Q: What does DFT-r2SCAN give for Ti7V2Sn2C7N (P3m1, #156)?
A: The D_calc is 5.87 g cm⁻³, the ΔE vs. competing phases is 88 meV/atom, the E_coh is 6.48 eV/atom and the D(E_F) is 0.31 per eV per atom.

Task: estimate the DFT-r2SCAN result for CoNi5Cu5ZnH6 (Pmmm, #47).
Answer: largest atomic magnetic moment 1.49 Bohr magnetons, saturation magnetic polarisation J_s 0.00 T, magnitude of the spin polarisation P at the Fermi energy 0.00 % and energy change from FM to the most stable non-FM ordering -79 meV per magnetic atom

Q: What does DFT-HSE06 give for Sr7Ti6Nb2O24 (R32, #155)?
A: The D_calc is 5.11 g cm⁻³ and the ΔE vs. competing phases is 23 meV/atom.

Q: What does DFT-r2SCAN give for the (001) surface of Mn2Co3Ni (Cmmm)?
A: The γ_surf is 2.31 J/m².

Q: What does r2SCAN+rVV10 give for the (100) IrOsSbTeSeS surface (P2_1, #4)?
A: The γ_surf is 1.39 J/m².

Q: What does DFT-r2SCAN give for CuZn32Te32 (R3m)?
A: The D_calc is 5.63 g cm⁻³, the ΔE vs. competing phases is 39 meV/atom, the E_coh is 2.42 eV/atom and the D(E_F) is 0.03 per eV per atom.

Task: estimate the r2SCAN+rVV10 result for the (211) Sr2YGa2S6F surface (P-42_1m, #113).
Answer: γ_surf 0.59 J/m²

Task: estimate the DFT-r2SCAN result for Na3PtO4 (I4/m, #87).
Answer: formation energy -1.18 eV/atom

Q: What does r2SCAN+rVV10 give for HgNb8P4Se8 (P-6m2, #187) (nonmagnetic calculation)?
A: The D_calc is 6.49 g cm⁻³, the E_coh is 5.26 eV/atom and the D(E_F) is 0.326 per eV per atom.

Q: What does DFT-r2SCAN give for Ca13Bi3Se4I9 (R3, #146)?
A: The D_calc is 4.29 g cm⁻³, the ΔE vs. competing phases is 48 meV/atom and the E_coh is 3.66 eV/atom.

Task: estimate the DFT-r2SCAN result for NaAlSiO4 (I-4, #82).
Answer: magnetic moment per atom 0.00 Bohr magnetons per atom

Task: estimate the HSE06 with spin-orbit coupling where it matters, averaged at 300 K, over all directions result for CH3NH3TlGe2Cl5F (P1) (carriers: holes).
Answer: ⟨m_h*⟩ (HSE06) 0.73 mₑ

Q: What does DFT-r2SCAN give for Re5B6 (P63/mmc)?
A: The modulus of rigidity (G) is 262 GPa and the Young's modulus is 634 GPa.

Q: What does r2SCAN+rVV10 give for In2Ge2O7 (P2_1/c, #14)?
A: The CBM effective mass is 0.27 mₑ.

Q: What does DFT-r2SCAN give for Co2GeSi (P21)?
A: The volume is 11.2 A^3/atom.

Task: estimate the DFT-PBEsol result for UBC (Cmcm).
Answer: D_calc 12.54 g cm⁻³, ΔE vs. competing phases -28 meV/atom and D(E_F) 1.15 per eV per atom

Q: What does B3LYP give for BeCd7Si8As12P4 (P1, #1)?
A: The volume is 23.6 A^3/atom.

When TlCl3 (C2/m) is measured, the density is 4.7 g/cm³ (298 K) and the cohesive energy is 209 kcal/mol (298 K).
Task: estimate the r2SCAN+rVV10 result for TlCl3 (C2/m).
Answer: D_calc 4.66 g cm⁻³, ΔE vs. competing phases -95 meV/atom and E_coh 2.51 eV/atom

Q: What does DFT-r2SCAN give for TiTa2Si2B4 (Immm)?
A: The formation energy is -0.73 eV/atom.

Q: What does DFT-r2SCAN give for K2Ti2O5 (C2/m, #12)?
A: The modulus of rigidity (G) is 16 GPa and the Young's modulus is 45 GPa.

Task: estimate the DFT-r2SCAN result for the (010) Cu3SeBr2 surface (Imm2, #44).
Answer: γ_surf 0.11 J/m²

Task: estimate the DFT-r2SCAN result for the (302) HgZn2Si3As6 surface (C2, #5).
Answer: γ_surf 0.70 J/m²

Q: What does DFT-r2SCAN give for Ca2Gd4Al7Si3O23N (C2, #5)?
A: The bulk modulus K is 176 GPa.

Task: estimate the DFT-HSE06 result for AlSbO4 (P2/c, #13).
Answer: calculated min. direct gap 4.18 eV and calculated band gap with SOC 4.18 eV

Task: estimate the derived from a search for surface states (r2SCAN) result for MgAl2As2Te (Cmc2_1, #36).
Answer: bulk bandgap retention at the surface with a semilocal functional 89 %

Q: What does DFT-r2SCAN give for the (001) HfTi4N5 surface (I4/m, #87)?
A: The γ_surf is 1.49 J/m².

Task: estimate the the study of adsorption in HSE06 (starting from r2SCAN's structures) result for the (110) AgCuMgSiS4 surface (I-4, #82).
Answer: HSE06 adsorption energy of CO -0.59 eV

Q: What does DFT-r2SCAN give for La3SmFe2Ga2O12 (R32, #155)?
A: The formation energy is -2.86 eV/atom.

Task: estimate the DFT-HSE06 result for Bi2Mn(TeO6)(SeO4)2 (P-31c).
Answer: calculated min. direct gap 3.20 eV and calculated band gap with SOC 3.17 eV

Task: estimate the DFT-HSE06 result for Na2CaTaAs3 (Pnma, #62).
Answer: calculated min. direct gap 1.56 eV

Task: estimate the DFT-r2SCAN result for the (100) Li2LaOs2O7 surface (Cmc2_1, #36).
Answer: γ_surf 0.75 J/m²

Task: estimate the DFT-r2SCAN result for CsSc4Zr2N7 (R-3m).
Answer: volume 13.2 A^3/atom